## vanadium(III) nitride in No. 187, Cd solute, chemical potentials bounded by the elemental phases or spontaneous vacancy formation, competing compounds not considered
RPBE on r2SCAN geometries results
remark: the same calculation in r2SCAN missed its lab check; a structure wasn't relaxed in its final electronic state; this route is in doubt
equilibrium E_a for V-vacancy-assisted diffusion from the ground-state site, V-rich: 5.93 eV
equilibrium activation energy for diffusion by the N vacancy mechanism, relative to its most stable site (V-rich limit): 6.54 eV
equilibrium activation energy for diffusion by the V vacancy mechanism, relative to its most stable site (N-rich limit): 3.98 eV
equilibrium E_a for N-vacancy-assisted diffusion from the ground-state site, N-rich: 12.38 eV